Computed values

compound; space group; system; functional; remark; result
Ca2VInAl2S8; P-42m; -; MS0; -; total magnetic moment per atom 0.14 μB per atom
high-pressure cubic PdF2; -; -; PBEsol+DMFT; -; "highest long-lived on-site d-electron moment in the paramagnetic (PM) phase 1.854 μ_B; highest instantaneous on-site magnetic moment of the d electrons 1.893 μ_B"
CoAg2Cu2 intermetallic; I4/mmm; -1% biaxial strain in the (001) plane; PBEsol; -; cell volume per atom 13.3 Å³/atom
La4Tl3; R-3; -; r2SCAN; -; "mean density of states in a window of roughly ±0.4 eV centred on EF 1.016 states/eV per atom; GH 8.98 GPa; E_VRH 24.97 GPa; elastic constant C11 65.23 GPa; elastic constant C12 37.24 GPa; elastic constant C13 28.85 GPa"
NiAu5; C2/m; -; N12; -; mean density of states in a window of roughly ±0.2 eV centred on EF 0.425 states/eV per atom
Ba3CaGe2O8; P-3m1; -; r²SCAN0; -; calculated bandgap energy 7.18 eV
C8H24In2N2; P21/c; on the lattice of C8H24Al2N2; DD-RSH-CAM; -; calculated bandgap energy 7.45 eV
NbWRuCo5 intermetallic; Pmm2; -; PBEsol; -; ΔHf -0.14 eV/atom
vanadium telluride (VTe2); P-6m2; spins ferromagnetic; r²SCAN+rVV10; -; total magnetic moment per atom 0.33 μB per atom
Ga4PAsSb2; Amm2; -; r2SCAN; -; ΔHf -0.30 eV/atom
O; P42/mnm; -; HSE06+D3(BJ); doubtful: it relaxed to a cell whose proportions differ from the given one's by over 8%; total magnetic moment per atom 1.00 μB per atom
Zn2GaAl; C2/m; +1.2% biaxial strain in the (001) plane; LDA; doubtful: the k-mesh, or the interpolation on it, may be too coarse; "mean density of states in a window of roughly ±0.2 eV centred on EF 0.305 states/eV per atom; average Fermi velocity 13.63 10⁵ m/s"